First-principles data

Calculations on orthorhombic Ag2GeSiS4(110) surface (Pmn21, no. 31) (10.3 Å thick) with TASK yield a valence band maximum below the vacuum level of 5.67 eV.

Calculations on the (11-20) surface of MgCN2 (P63/mmc) (4.9 Å film) with PBEsol yield a valence band maximum below the vacuum level of 4.94 eV.